First-principles data

At the r2SCAN level, BaSr3F8 in Pm-3m shows an electron Frohlich coupling of 3.96, an electron polaron binding of 194 meV, an electron polaron mass of 1.4 m_e, a hole Frohlich coupling of 9.28 and a mean longitudinal polar phonon of 46 meV.